[DFT (r2SCAN)] ScAlN2 (space group P-4m2), on the lattice of GaAlN2: calculated minimum direct energy gap = 3.361 eV
[DFT (r2SCAN)] tetragonal SnC3 (space group P-4m2), [001] axis strained uniaxially by -0.8%: calculated minimum direct energy gap = 0.685 eV
[hybrid DFT (HSE06)] rhombohedral Al2PSb (space group R3m), under biaxial strain of -0.5% in the (10-10) plane: calculated minimum direct energy gap = 1.107 eV
[PBE0@PBE] chalcopyrite-type zinc tin phosphide, [001] axis strained uniaxially by +1.5%: calculated minimum direct energy gap = 2.226 eV; vs experimental value: unstrained ZnSnP2 (I-42d): band gap 1.66 eV (298 K, direct)